We ran r²SCAN on tetragonal Cr2FeZnN (chromium iron zinc nitride) (space group P4/mmm) and found that its calculated band-gap energy is 0.00 eV. When CaBi4Si3O13 (space group P63) is calculated with HSE06, the calculated band-gap energy is 4.72 eV.